Calculated properties

We ran RPBE//rev-vdW-DF2 on the reaction CHCCHCCHO* → CHCCHCCH* + O* on Rh(100) (remark: not checked against measurements) and found that its surface reaction energy ΔE, each adsorbate in its own cell is 0.25 eV.
We ran ωB97M-V//r2SCAN+rVV10 on the ligand transfer F* + TiCl4 → Cl* + TiFCl3, which hands Cl to a top Ga atom (originally bonded to 3 N and 3 F) on GaN(0001), with three F for every four top Ga atoms (1.40 nm² cell) (remark: not checked against measurements; the polar slab has an unscreened field) and found that its net reaction energy including product desorption, relative to the separated reactants, for the lowest-energy surface form found is -0.71 eV.
When the reaction cyclo[CH(SiI2)CHCHCHCH]* → cyclo[CH(SiI)CHCHCHCH]* + I* on Si/Ti-terminated C54-TiSi2(131) (axes a < b < c) is calculated with RPBE//rev-vdW-DF2 (remark: not checked against measurements), the surface reaction energy ΔE, each adsorbate in its own cell is -0.67 eV.
When the reaction Si-O + H2S → Si-SH + H-O of one molecule with one Si-O bond in amorphous SiOCN with 11 at.% H (Si40O40N18C10H14 model) (at one 1.68 Å bond picked for a low product, with the attacked Si bonded to 2 O, 1 N and 1 C, and the leaving O to 2 Si at an angle of 153° to the bond) is calculated with r2SCAN on r2SCAN+rVV10 geometries (remark: the same calculation in r2SCAN+rVV10 missed its lab check on reaction energies; the glass is a bond-switching model), the Δ_rE relative to the infinitely separated molecule and glass, negative if exoergic is 0.11 eV.
When the etch step XeF2(g) → F (on 2 Ni) + XeF (on 2 Ni) (XeF2 breaking its Xe-F bond) on clean Ni(100) (0.96 nm² cell) is calculated with RPBE//r2SCAN+rVV10 (remark: not checked against measurements), the reaction energy with the separated reactants as the zero of energy is -1.73 eV.
When the reaction Pt(CH3)2(cod)* → Pt(CH3)2* + cod* on Pt(111) (cod: 1,5-cyclooctadiene) is calculated with rev-vdW-DF2 (remark: this method puts whole depositions too far uphill), the surface reaction energy ΔE, each adsorbate in its own cell is -0.49 eV.
We ran r2SCAN+rVV10 on the reaction Si-CH3 + HBr → Si-Br + CH4 of one molecule with one Si-CH3 bond in hydrogenated amorphous silicon carbide (SiC:H) with 42% H (modelled as Si40C44H60) (at one 1.89 Å bond picked as typical, with the attacked Si bonded to 3 C and 1 Si, and the leaving C to 3 H and 1 Si at angles of 107°, 107° and 119° to the bond) (remark: this method missed its lab check on reaction energies; the glass is a bond-switching model) and found that its overall reaction energy from the separated molecule and glass to the reacted glass and gaseous by-product (negative if exothermic) is -1.22 eV.
We ran HSE06-D3(BJ)//r2SCAN+rVV10 on the etch step (*Ge)Ge(OH)3 + H2O(g) → *GeH + Ge(OH)4(g) (H2O breaking the last Ge-Ge back bond; once the site has reacted with 2 H2O) on H-terminated Ge(111) (one H per surface Ge atom) (1.25 nm² cell) (remark: not checked against measurements; may include the relief of strain in an etched pit) and found that its overall reaction energy (isolated reactants to isolated products) is 0.09 eV, its reaction energy before product desorption (relative to isolated reactants) is -0.38 eV and its energy required to desorb the volatile reaction product is 0.46 eV.
When the SiCl2CH2CHCH2* → CH2CHCH2* + SiCl2* step on the Ni/Si-terminated NiSi(010) slab (bulk axes ordered b < a < c) is calculated with rev-vdW-DF2 (remark: not checked against measurements), the surface reaction energy ΔE, each adsorbate in its own cell is 0.14 eV.
We ran rev-vdW-DF2 on the reaction Al(C2H5)3Cl* + RuCl3* → Al(C2H5)2Cl* + Ru(C2H5)Cl3* on Al/Ru-terminated RuAl(110) (remark: this method puts whole depositions too far uphill; a bond is so stretched that an adsorbate may be little more than its pieces) and found that its surface reaction energy ΔE, each adsorbate in its own cell is -1.65 eV.
We ran rev-vdW-DF2 on the reaction CH3CH2CH* → CH3CH2C* + H* on Al/Cu-terminated η2-CuAl(001) (axes b < c < a) (remark: not checked against measurements) and found that its surface reaction energy ΔE, each adsorbate in its own cell is 0.55 eV.
We ran RPBE//rev-vdW-DF2 on the reaction Ir(hfac)(CO)2* → Ir(CF3C(O)CC(CF3)O)(CO)2* + H* on Ir(100) (hfac: hexafluoroacetylacetonate) (remark: this method puts whole depositions too far uphill) and found that its surface reaction energy ΔE, each adsorbate in its own cell is -0.29 eV.
We ran PBE0-D3(BJ) on r2SCAN+rVV10 geometries on the reaction Ge-S + HBr → Ge-Br + H-S of one molecule with one Ge-S bond in GeS2 glass (at one 2.14 Å bond picked for a low product, with the attacked Ge bonded to 3 S, and the leaving S to 2 Ge at an angle of 104° to the bond) (remark: the same calculation in r2SCAN+rVV10 missed its lab check on reaction energies; a learned potential made the glass; the molecule splits at another bond first; the attacked bond doesn't fully break) and found that its Δ_rE relative to the infinitely separated molecule and glass, negative if exoergic is -1.17 eV.
We ran r2SCAN+rVV10//rev-vdW-DF2 on the elementary step N2O* ⟶ NO* + N* on a Ru(0001) surface precovered with trimethylenemethane, C(CH2)3, at 2.9 nm⁻² (1.02 nm² cell, tmm: trimethylenemethane) (remark: not checked against measurements) and found that its surface reaction energy ΔE, each adsorbate in its own cell is -2.10 eV.
We ran rev-vdW-DF2 on r2SCAN+rVV10 geometries on the reaction Si-C + H2 → Si-H + H-C of one molecule with one Si-C bond in hydrogenated amorphous silicon carbonitride (a-SiCN:H, 21 at.% H, Si46N32C26H28 cell) (at one 1.96 Å bond picked as typical, with the attacked Si bonded to 3 N and 1 C, and the leaving C to 4 Si at angles of 111°, 122° and 127° to the bond) (remark: the same calculation in r2SCAN+rVV10 missed its lab check on reaction energies; the glass is a bond-switching model; this glass's gap and easiest reactions may be those of defects) and found that its Δ_rE relative to the infinitely separated molecule and glass, negative if exoergic is 1.15 eV.
When the reaction Hf(CH3O)(MeCp)2(CH3)* + H* → Hf(CH3O)(MeCp)(CH3)* + MeCpH* on Si-terminated HfSi(210) (axes b < c < a) (MeCpH: 1-methylcyclopentadiene) is calculated with rev-vdW-DF2 (remark: this method puts whole depositions too far uphill), the surface reaction energy ΔE, each adsorbate in its own cell is -0.56 eV.